r2SCAN+rVV10 gives the reaction Be (adatom) + Ga (top layer) → Be (top layer) + Ga (adatom) (incorporation of an adatom) on GaSb(110) surface without adsorbates (1.58 nm² slab cell) an average bond length between Be in the topmost layer and the host atoms of 2.39 angstrom.